DFT results

Crystal & Space group & System & Theory & Result \\
\hline
Sr₂RhCoN & P4/mmm & - & DFT (PBEsol) & lowest optical-branch frequency at the BZ center (negative for an imaginary mode) 40.14 cm^-1 \\
Sc₄ZrN₅ & I4/m & (100) plane strained biaxially by +1% & r2SCAN meta-GGA & density of states N(E) averaged over approximately EF ± 0.2 eV 0.145 states/eV per atom; energy relative to the unstrained structure 3.555 meV/atom; average of the two in-plane principal stresses (tension taken as positive) 4.844 GPa \\
SrFeN₂ & Cmce & (100) plane strained biaxially by +1.5% & PET-MAD-S 1.6 (machine-learned potential) & energy relative to the unstrained structure 4.498 meV/atom; average of the two in-plane principal stresses (tension taken as positive) 3.322 GPa \\
Cu₂HgGeS₂Se₂ & Fmm2 & - & LAK & calculated Eg (direct) 0.398 eV \\